Computed values

* tetragonal MoCu$_{5}$(110) slab (#123), film thickness 9.0 Å: rMS-RPBEl electron work function 4.21 eV
* LiTaO3 (Cmcm), (010) surface, 7.5 Å film: DFT-LDA electron work function 5.64 eV
* Ba$_{2}$PtAuAl$_{4}$, (010) thin film, ~8 Å thick, indexed on the ordered crystal's axes, outermost Al replaced by Sn: GGA-PBEsol electron work function 3.80 eV
* MgHfZn, (100) thin film, thickness of about 8 Å, with substitution of the outermost Mg by Cd: GGA-PBEsol electron work function 3.76 eV
* Fe2PtNi (R-3m), (10-10) surface, 6.0 Å film: r²SCAN electron work function 4.74 eV
* HfZr2CN2 (I4/mmm), (110) surface, 4.6 Å film: r2SCAN+D3(BJ) electron work function 2.49 eV
* tetragonal CaMg$_{4}$Au$_{2}$(001) slab (#136), film thickness 6.7 Å: r2SCAN+SOC electron work function 3.54 eV
* Sc4RhPt2Zn (R-3m), (10-10) surface, 6.6 Å film: r²SCAN electron work function 3.40 eV
* Cu8Si (I4/mmm), (100) surface, 15.0 Å film: GGA-PBEsol electron work function 4.42 eV
* BaY$_{2}$Ag$_{3}$, (110) thin film, ca. 8 Å thick, in the ordered crystal's own setting: GGA-PBEsol electron work function 2.91 eV
* orthorhombic Ag$_{2}$Nb$_{3}$Se$_{6}$Te(010) slab (#38), film thickness 15.2 Å: optB88-vdW electron work function 4.52 eV
* WAgCu, (100) film, about 11 Å thick: BEEF-vdW electron work function 4.60 eV
* hexagonal Au$_{5}$Cu(10$\bar{1}$0) slab (#189), film thickness 12.7 Å: optB88-vdW electron work function 5.31 eV
* LiScIrSb (F-43m), (110) surface, 9.0 Å film: r2SCAN+D3(BJ)-ATM electron work function 2.56 eV
* Ti2In (Cmcm), (001) surface, 12.0 Å film: r2SCAN+SOC electron work function 4.43 eV
* MgCo3Al2, (110) film, about 8 Å thick: GGA-PBEsol electron work function 4.53 eV
* monoclinic FeNb$_{2}$S$_{6}$ (#12), nanosheet, 1-layer-thick film: rVV10 electron work function 5.76 eV
* tetragonal Nb$_{2}$Ir$_{2}$In(100) slab (#127), film thickness 11.5 Å: BEEF-vdW electron work function 4.40 eV
* tetragonal KRh$_{2}$P$_{2}$(101) slab (#139), film thickness 3.7 Å: HSE (remark: doubtful) electron work function 4.16 eV
* Ti$_{2}$Rh$_{3}$, (001) thin film, thickness of about 8 Å, with substitution of the outermost Rh by Ir: GGA-PBEsol electron work function 4.80 eV
* orthorhombic TaW$_{3}$Mo$_{4}$(010) slab (#71), film thickness 11.2 Å: GGA-PBEsol electron work function 4.73 eV
* LaScPd2 (P4/mmm), (110) surface, 4.8 Å film: r2SCAN+SOC electron work function 2.85 eV
* Au$_{2}$Ag$_{12}$In$_{5}$, (100) thin film, ca. 13 Å thick, in the ordered crystal's own setting: r²SCAN electron work function 4.26 eV
* tetragonal V$_{2}$Co$_{2}$Zn(100) slab (#127), film thickness 10.1 Å: r²SCAN (remark: doubtful) electron work function 4.03 eV
* rhombohedral palladium(0001) slab (#166), film thickness 6.8 Å: HSE (remark: doubtful) electron work function 5.31 eV; vs measured: Pd (Fm-3m): work function 4.99 eV (value at 0 K, vacuum thermionic emission)
* trigonal Y$_{3}$Bi$_{2}$S(11$\bar{2}$0) slab (#164), film thickness 8.4 Å: HSE (remark: doubtful) electron work function 3.52 eV
* triclinic Mg$_{4}$ZnIn$_{5}$(001) slab (#2), film thickness 13.5 Å: rev-vdW-DF2 electron work function 4.00 eV
* Pt$_{2}$In$_{3}$, (0001) thin film, thickness of about 11 Å, with substitution of the outermost In by Ga: DFT-LDA (remark: doubtful) electron work function 5.00 eV
* monoclinic HfNb$_{5}$C$_{4}$(100) slab (#12), film thickness 19.9 Å: r2SCAN+SOC electron work function 4.23 eV
* K2IrO4 (C2/m), (001) surface, 11.6 Å film: DFT-LDA electron work function 3.11 eV
* tetragonal Fe$_{2}$AlSi(110) slab (#123), film thickness 3.9 Å: HISS electron work function 4.52 eV
* tetragonal Nb$_{2}$Fe(100) slab (#139), film thickness 7.8 Å: HSE electron work function 3.83 eV